At the r2SCAN level, rhombohedral LiMnF3 (R-3, no. 148) (remark: not the ground state; doubtful: it includes the strain energy of another functional's geometry) shows a structural energy difference relative to the Pccn form of 14.84 meV/atom.